{"formula": "gas-phase ion-pair formation e⁻ + SH(NMe2) → SH⁻ + NMe2⁺ + e⁻", "xc": "ωB97M-V//ωB97X-D3(BJ)", "remark": "not checked against measurements; a ground state's spin is unsure; the ion is taken intact, though it has a lower isomer", "thermochemical threshold at 0 K [eV]": 9.09}
{"formula": "gas-phase dissociative ionization e⁻ + Ir(hfac)(CO) → Ir(CO) + hfac⁺ (rearranged) + 2 e⁻", "case": "hfac: hexafluoroacetylacetonato", "xc": "PBE0-D3(BJ)//ωB97X-D3(BJ)", "remark": "not checked against measurements", "thermochemical threshold at 0 K [eV]": 13.79}
{"formula": "the gas-phase dissociative electron attachment e⁻ + FeCl2(CO) → FeCl(CO) + Cl⁻", "xc": "B2GP-PLYP-D3(BJ)//ωB97X-D3(BJ)", "remark": "not checked against measurements; spin-contaminated", "thermochemical threshold at 0 K [eV]": 0.30}
{"formula": "process SiFBrI(g) + e⁻ → SiFBr(g) + I⁺(g) + 2e⁻", "xc": "ωB97M-V//ωB97X-D3(BJ)", "remark": "not checked against measurements", "thermochemical threshold at 0 K [eV]": 11.42}
{"formula": "gas-phase dissociative ionization e⁻ + ZrCpCl → ZrCp⁺ + Cl + 2 e⁻", "xc": "CCSD(T)//ωB97X-D3(BJ)", "remark": "not checked against measurements", "thermochemical threshold at 0 K [eV]": 11.10}
{"formula": "gas-phase EI fragmentation pathway FeH(CO)3 + e⁻ → [FeH(CO)2]⁺ + CO + 2e⁻", "xc": "PBE0-D3(BJ)//ωB97X-D3(BJ)", "remark": "not checked against measurements; a ground state's spin is unsure; a structure keeps a stray imaginary mode", "thermochemical threshold at 0 K [eV]": 9.08}
{"formula": "the gas-phase dissociative ionization e⁻ + Hf(CF3)(OMe)3 → Hf(OMe)3 + CF3⁺ + 2 e⁻", "xc": "ωB97M-V//ωB97X-D3(BJ)", "remark": "not checked against measurements", "thermochemical threshold at 0 K [eV]": 12.54}
{"formula": "gas-phase dissociative electron attachment e⁻ + W(vinyl)Cl5 → W(vinyl)Cl4 + Cl⁻", "xc": "PBE0-D3(BJ)//ωB97X-D3(BJ)", "remark": "not checked against measurements", "thermochemical threshold at 0 K [eV]": -1.58}
{"formula": "the gas-phase ion-pair formation e⁻ + Hf(EtCp)(NMe2) → Hf(EtCp)⁺ + NMe2⁻ + e⁻", "xc": "ωB97M-V//ωB97X-D3(BJ)", "remark": "not checked against measurements; spin-contaminated; a ground state's spin is unsure", "thermochemical threshold at 0 K [eV]": 9.23}
{"formula": "gas-phase dissociative electron attachment e⁻ + nPrCOOH → CH3CH2CHC(O)OH + H⁻", "case": "parent molecule: butyric acid", "xc": "ωB97M-V//ωB97X-D3(BJ)", "remark": "not checked against measurements", "thermochemical threshold at 0 K [eV]": 3.19}
{"formula": "the gas-phase dissociative electron attachment e⁻ + SnFBr → SnF + Br⁻", "xc": "ωB97M-V//ωB97X-D3(BJ)", "remark": "not checked against measurements", "thermochemical threshold at 0 K [eV]": 0.15}
{"formula": "gas-phase dissociative ionization e⁻ + WOCl4(OMe2) → WOCl3(OMe2)⁺ + Cl + 2 e⁻", "xc": "PBE0-D3(BJ)//ωB97X-D3(BJ)", "remark": "not checked against measurements", "thermochemical threshold at 0 K [eV]": 10.19}
{"formula": "formation of the GeCl2⁺/O⁻ ion pair in electron collisions with free GeOCl2 molecules", "xc": "CCSD(T)//ωB97X-D3(BJ)", "remark": "not checked against measurements", "thermochemical threshold at 0 K [eV]": 12.19}
{"formula": "reaction NiF(OH)(g) + e⁻ → Ni(OH)⁻(g) + F(g)", "xc": "B2GP-PLYP-D3(BJ)//ωB97X-D3(BJ)", "remark": "not checked against measurements; a ground state's spin is unsure", "thermochemical threshold at 0 K [eV]": 4.29}
{"formula": "gas-phase dissociative ionization e⁻ + AlMe2Ph → AlMePh + CH3⁺ + 2 e⁻", "xc": "B2GP-PLYP-D3(BJ)//ωB97X-D3(BJ)", "remark": "not checked against measurements", "thermochemical threshold at 0 K [eV]": 13.27}
{"formula": "electron-impact cracking of NiCl(NH2) gas to Ni(NH2)⁺ + Cl + 2e⁻", "xc": "ωB97M-V//ωB97X-D3(BJ)", "remark": "not checked against measurements", "thermochemical threshold at 0 K [eV]": 11.78}
{"formula": "process e⁻ + Te(NCO)2 → Te(NCO)⁻ + NCO (DEA, gas phase)", "xc": "B2GP-PLYP-D3(BJ)//ωB97X-D3(BJ)", "remark": "not checked against measurements", "thermochemical threshold at 0 K [eV]": 0.16}
{"formula": "gas-phase dissociative electron attachment e⁻ + Bi(OMe)2 → Bi(OMe) + OCH3⁻", "xc": "ωB97M-V//ωB97X-D3(BJ)", "remark": "not checked against measurements", "thermochemical threshold at 0 K [eV]": 0.72}
{"formula": "process e⁻ + CF3CF2CH3 → C2F5⁻ + CH3 (DEA, gas phase)", "case": "parent molecule: 1,1,1,2,2-pentafluoropropane", "xc": "CCSD(T)//ωB97X-D3(BJ)", "remark": "not checked against measurements", "thermochemical threshold at 0 K [eV]": 2.35}
{"formula": "gas-phase dissociative electron attachment e⁻ + GaMe2(O2CH) → GaMe(O2CH)⁻ + CH3", "xc": "PBE0-D3(BJ)//ωB97X-D3(BJ)", "remark": "not checked against measurements", "thermochemical threshold at 0 K [eV]": 1.68}
{"formula": "the gas-phase ion-pair formation e⁻ + Al(NH2)2 → Al(NH2)⁺ + NH2⁻ + e⁻", "xc": "PBE0-D3(BJ)//ωB97X-D3(BJ)", "remark": "not checked against measurements", "thermochemical threshold at 0 K [eV]": 10.47}
{"formula": "dissociative attachment process e + WHCl5 → H⁻ + WCl5 in the gas phase", "xc": "PBE0-D3(BJ)//ωB97X-D3(BJ)", "remark": "not checked against measurements", "thermochemical threshold at 0 K [eV]": 0.72}
{"formula": "gas-phase dissociative ionization e⁻ + InMe(OAc) → In(OAc)⁺ + CH3 + 2 e⁻", "xc": "r2SCAN-D4//ωB97X-D3(BJ)", "remark": "not checked against measurements", "thermochemical threshold at 0 K [eV]": 9.31}
{"formula": "gas-phase dissociative electron attachment e⁻ + SiMe3(NEt2) → SiMe3 + NEt2⁻", "xc": "ωB97M-V//ωB97X-D3(BJ)", "remark": "not checked against measurements", "thermochemical threshold at 0 K [eV]": 3.45}
{"formula": "the gas-phase dissociative ionization e⁻ + IrS3 → IrS2 + S⁺ + 2 e⁻", "xc": "r2SCAN-D4//ωB97X-D3(BJ)", "remark": "not checked against measurements", "thermochemical threshold at 0 K [eV]": 14.58}
{"formula": "the gas-phase dissociative ionization e⁻ + Zr(NH2)(NMe2)2 → Zr(NH2)(NMe2) + NMe2⁺ + 2 e⁻", "xc": "r2SCAN-D4//ωB97X-D3(BJ)", "remark": "not checked against measurements; a ground state's spin is unsure; the ion is taken intact, though it has a lower isomer", "thermochemical threshold at 0 K [eV]": 12.45}
{"formula": "gas-phase OH⁺ formation via e⁻ + SiF(OH)3 → SiF(OH)2 + OH⁺ + 2e⁻", "xc": "ωB97M-V//ωB97X-D3(BJ)", "remark": "not checked against measurements", "thermochemical threshold at 0 K [eV]": 18.89}
{"formula": "gas-phase dissociative ionization e⁻ + GeMe3(SiCl3) → GeMe2(SiCl3) + CH3⁺ + 2 e⁻", "xc": "ωB97M-V//ωB97X-D3(BJ)", "remark": "not checked against measurements", "thermochemical threshold at 0 K [eV]": 13.07}
{"formula": "process AlHCl2(g) + e⁻ → AlHCl(g) + Cl⁺(g) + 2e⁻", "xc": "PBE0-D3(BJ)//ωB97X-D3(BJ)", "remark": "not checked against measurements", "thermochemical threshold at 0 K [eV]": 17.89}
{"formula": "dissociative electron capture by La(NH2)3 in the gas phase giving La(NH2)2 + NH2⁻", "xc": "B2GP-PLYP-D3(BJ)//ωB97X-D3(BJ)", "remark": "not checked against measurements", "thermochemical threshold at 0 K [eV]": 3.33}
{"formula": "gas-phase dissociative electron attachment e⁻ + SbCl2(OEt) → SbCl(OEt) + Cl⁻", "xc": "r2SCAN-D4//ωB97X-D3(BJ)", "remark": "not checked against measurements", "thermochemical threshold at 0 K [eV]": 0.01}
{"formula": "electron-impact cracking of CrOBr gas to CrO⁺ + Br + 2e⁻", "xc": "r2SCAN-D4//ωB97X-D3(BJ)", "remark": "not checked against measurements", "thermochemical threshold at 0 K [eV]": 12.22}